{"formula": "Al", "sg": "No. 225", "case": "stretched along [111] with all other stress components relaxed to a constant 2 GPa hydrostatic tension, stress and strain in excess of their hydrostatic values", "xc": "RPBE", "remark": "past the first instability in r2SCAN", "true stress in tension at 17.5% strain [GPa]": 7.52, "true stress in tension at 20% strain [GPa]": 7.88, "true stress in tension at 22.5% strain [GPa]": 8.12, "true stress in tension at 25% strain [GPa]": 8.26, "true stress in tension at 27.5% strain [GPa]": 8.30, "true stress in tension at 30% strain [GPa]": 8.26}
{"formula": "TiN", "sg": "No. 225", "case": "stretched along [111] with all other stress components relaxed to a constant 2 GPa hydrostatic tension, stress and strain in excess of their hydrostatic values", "xc": "PBEsol", "true stress in tension at 1% strain [GPa]": 4.37, "true stress in tension at 2.5% strain [GPa]": 10.8, "true stress in tension at 5% strain [GPa]": 21.1, "true stress in tension at 7.5% strain [GPa]": 31.0, "true stress in tension at 10% strain [GPa]": 40.6, "true stress in tension at 12.5% strain [GPa]": 49.6}
{"formula": "WSi₂", "sg": "No. 139", "case": "C11b structure, uniaxial strain perpendicular to (100), in-plane lattice parameters fixed", "xc": "r2SCAN", "true stress in tension at 1.2% strain [GPa]": 5.29, "true stress in tension at 3% strain [GPa]": 12.5, "true stress in tension at 6% strain [GPa]": 22.7, "true stress in tension at 9% strain [GPa]": 31.0, "true stress in tension at 12% strain [GPa]": 37.7, "true stress in tension at 15% strain [GPa]": 42.9}
{"formula": "TiSi₂", "sg": "No. 70", "case": "C54 phase, b < a < c, uniaxial tension along [011], all other stress components relaxed", "xc": "RPBE", "true stress in tension at 1% strain [GPa]": 3.03, "true stress in tension at 2.5% strain [GPa]": 7.15, "true stress in tension at 5% strain [GPa]": 12.8, "true stress in tension at 7.5% strain [GPa]": 17.4, "true stress in tension at 10% strain [GPa]": 21.0}
{"formula": "Si", "sg": "No. 227", "case": "uniaxial strain ⊥ (100), zero transverse strain", "xc": "RPBE", "true stress in tension at 36% strain [GPa]": 25.0}
{"formula": "C", "sg": "No. 227", "case": "[100] tensile test at a constant confining pressure of 4 GPa, other stresses relaxed, stress and strain measured from the hydrostatically compressed state", "xc": "r2SCAN", "remark": "past the first instability in r2SCAN", "true stress in tension at 32.5% strain [GPa]": 217.7, "true stress in tension at 35% strain [GPa]": 221.2, "true stress in tension at 37.5% strain [GPa]": 222.7, "true stress in tension at 40% strain [GPa]": 220.9, "true stress in tension at 42.5% strain [GPa]": 217.6}
{"formula": "Ta", "sg": "Im-3m", "case": "under a constant hydrostatic pressure of 4 GPa, in tension along [111], other stresses relaxed, stress and strain counted from the hydrostatic state", "xc": "PBEsol", "true stress in tension at 10% strain [GPa]": 12.9, "true stress in tension at 12.5% strain [GPa]": 15.7, "true stress in tension at 15% strain [GPa]": 18.7, "true stress in tension at 17.5% strain [GPa]": 21.5, "true stress in tension at 20% strain [GPa]": 24.1}
{"formula": "AlN", "sg": "No. 186", "case": "ordered alloy with C substituting for 1 of 8 Al atoms, hexagonal wurtzite, P3m1-symmetric Al₇CN₈ cell with no net charge, stretched along [0001], free of lateral and shear stress", "xc": "r2SCAN", "remark": "run without spin, though a magnetic state lies lower at the highest stress; past the peak, where the crystal may have given way", "true stress in tension at 8.8% strain [GPa]": 7.07}
{"formula": "Cu", "sg": "No. 225", "case": "uniaxial strain ⊥ (111), zero transverse strain", "xc": "r2SCAN", "true stress in tension at 1.2% strain [GPa]": 3.24, "true stress in tension at 3% strain [GPa]": 7.55, "true stress in tension at 6% strain [GPa]": 13.4, "true stress in tension at 9% strain [GPa]": 17.8, "true stress in tension at 12% strain [GPa]": 20.9, "true stress in tension at 15% strain [GPa]": 22.9}
{"formula": "TiBaO₃", "sg": "No. 99", "case": "tetragonal perovskite structure, in tension along [100], other stresses relaxed", "xc": "r2SCAN", "remark": "in r2SCAN the structure is unstable, or nearly so, even before it's strained", "true stress in tension at 30% strain [GPa]": 21.2, "true stress in tension at 32.5% strain [GPa]": 20.8}
{"formula": "GaAs", "sg": "F-43m", "case": "ordered alloy with Sc on 1 of 8 Ga sites, neutral Ga7ScAs8 cell of symmetry F-43m, in tension along [111], other stresses relaxed", "xc": "r2SCAN", "true stress in tension at 14.1% strain [GPa]": 10.7, "true stress in tension at 15% strain [GPa]": 10.6, "true stress in tension at 15.6% strain [GPa]": 10.5, "true stress in tension at 16.2% strain [GPa]": 10.2, "true stress in tension at 17.5% strain [GPa]": 8.90}
{"formula": "SiO₂", "sg": "No. 152", "case": "low-quartz structure, tension ∥ [101̄0], all other σ_ij = 0", "xc": "r2SCAN", "true stress in tension at 42.5% strain [GPa]": 68.2, "true stress in tension at 43.8% strain [GPa]": 68.3}
{"formula": "Ge", "sg": "Fd-3m", "case": "under a constant hydrostatic pressure of 8 GPa, in tension along [100], other stresses relaxed, stress and strain counted from the hydrostatic state", "xc": "r2SCAN", "remark": "past the first instability in r2SCAN", "true stress in tension at 22.5% strain [GPa]": 22.4, "true stress in tension at 23.5% strain [GPa]": 22.5, "true stress in tension at 25% strain [GPa]": 22.2, "true stress in tension at 27.5% strain [GPa]": 21.0}